## scandium gallium oxide (ScGaO₃) (R3̄), (112̄0) surface, 7.8 Å film
PBE results
nearest-neighbor distance averaged over all atoms: 1.947 Å
vertical distance between the film's topmost and bottommost nuclei: 7.007 Å
shortest interatomic distance d_min: 1.836 Å

## ordered GaSe₀.₅S₀.₅, two-dimensional structure
PBE results
nearest-neighbor distance averaged over all atoms: 2.406 Å
vertical distance between the top and bottom atoms: 4.930 Å
unit-cell parameter a: 3.733 Å
lattice parameter b: 6.453 Å
average distance from Se to its 3 nearest neighbors: 2.488 Å
average distance from S to its 3 nearest neighbors: 2.385 Å

## niobium tungsten selenide (NbWSe₄) (Cm), two-dimensional structure, 1 layer
PBE+D3(BJ) results
nearest-neighbor distance averaged over all atoms: 2.552 Å
vertical distance between the top and bottom atoms: 3.438 Å
unit-cell parameter a: 3.367 Å
lattice parameter b: 5.826 Å

## BiSb₃Se₃Te₃ (Cm), two-dimensional structure, 2 layers
PBE+D3(BJ) results
nearest-neighbor distance averaged over all atoms: 2.880 Å
vertical distance between the top and bottom atoms: 17.17 Å
mean interlayer distance: 9.781 Å

## manganese bismuth (P6₃/mmc), (112̄0) surface, 6.3 Å film
PBEsol results
nearest-neighbor distance averaged over all atoms: 2.787 Å
vertical distance between the film's topmost and bottommost nuclei: 4.257 Å
shortest interatomic distance d_min: 2.746 Å

## barium cobalt nickel arsenide (BaCoNiAs₂) (I4̄m2), (100) surface, 4.0 Å film
PBE results
nearest-neighbor distance averaged over all atoms: 2.459 Å
vertical distance between the film's topmost and bottommost nuclei: 3.165 Å
shortest interatomic distance d_min: 2.265 Å

## Al₂NP (P3m1), (112̄0) surface, 5.2 Å film
PBEsol results
nearest-neighbor distance averaged over all atoms: 1.967 Å
vertical distance between the film's topmost and bottommost nuclei: 4.327 Å
shortest interatomic distance d_min: 1.809 Å

## gallium carbide (Ga₄C₃) (R3̄m), (112̄0) surface, 5.1 Å film
PBEsol results
nearest-neighbor distance averaged over all atoms: 1.957 Å
vertical distance between the film's topmost and bottommost nuclei: 3.832 Å
shortest interatomic distance d_min: 1.915 Å

## intermetallic Sc₂PtLi (Fm3̄m), (110) surface, 7.0 Å film
PBE results
nearest-neighbor distance averaged over all atoms: 2.787 Å
vertical distance between the film's topmost and bottommost nuclei: 6.407 Å
shortest interatomic distance d_min: 2.674 Å

## In3AlGa2S6, sheet
PBEsol results
nearest-neighbor distance averaged over all atoms: 2.413 Å
vertical distance between the top and bottom atoms: 4.929 Å
unit-cell parameter a: 6.393 Å
average distance from Ga to its 4 nearest neighbors: 2.442 Å
average distance from Al to its 4 nearest neighbors: 2.410 Å

## 2H-copper aluminum oxide (P6₃/mmc), (112̄0) surface, 4.3 Å film
PBEsol results
nearest-neighbor distance averaged over all atoms: 1.799 Å
vertical distance between the film's topmost and bottommost nuclei: 2.922 Å
shortest interatomic distance d_min: 1.759 Å

## ScAg2Al (Fm-3m), (110) surface, 9.2 Å film
PBEsol results
nearest-neighbor distance averaged over all atoms: 2.777 Å
vertical distance between the film's topmost and bottommost nuclei: 7.085 Å
shortest interatomic distance d_min: 2.746 Å

## MoSTe (P3m1), sheet, 1 layer
PBE+D3(BJ) results
nearest-neighbor distance averaged over all atoms: 2.517 Å
vertical distance between the top and bottom atoms: 3.389 Å
unit-cell parameter a: 3.321 Å

## RuO2 (I41/amd), (110) surface, 4.0 Å film
PBEsol results
nearest-neighbor distance averaged over all atoms: 1.893 Å
vertical distance between the film's topmost and bottommost nuclei: 2.655 Å
shortest interatomic distance d_min: 1.882 Å

## HfNbCN (P3m1), (112̄0) surface, 9.3 Å film
PBEsol results
nearest-neighbor distance averaged over all atoms: 2.138 Å
vertical distance between the film's topmost and bottommost nuclei: 7.765 Å
shortest interatomic distance d_min: 2.030 Å

## HfPdSi (Pnma), (001) surface, 7.6 Å film
PBE results
nearest-neighbor distance averaged over all atoms: 2.577 Å
vertical distance between the film's topmost and bottommost nuclei: 6.135 Å
shortest interatomic distance d_min: 2.488 Å